First-principles data

According to r2SCAN+rVV10//rev-vdW-DF2, the reaction Al(CH3)3* → Al(CH3)2* + CH3* on Al/Ni-terminated NiAl(110) precovered with 1.2 iPr-dad per nm² (1.64 nm² cell, iPr-dad: 1,4-diisopropyl-1,4-diazabutadiene) (remark: this method puts whole depositions too far uphill) has a reaction energy at infinite separation of the adsorbed species of -0.31 eV.
At the optB88-vdW//rev-vdW-DF2 level, the reaction SiH2I2* → SiHI2* + H* on Si-terminated CoSi2(111) precovered with 3.6 CO per nm² (1.12 nm² cell) (remark: not checked against measurements) shows a reaction energy at infinite separation of the adsorbed species of -0.49 eV.